Simulation summary

According to HSE06 hybrid DFT, orthorhombic K₂Cu₂HfTe₄ (space group C222, orthorhombic) has a computed direct band gap of 2.14 eV. According to HSE06 hybrid DFT, monoclinic CuHS (space group P2/c, monoclinic) has a computed band gap of 2.70 eV.